LiBaBi (P-6m2), (11-20) surface, 9.7 Å film by GGA-PBEsol → electron affinity (EA) 2.6 eV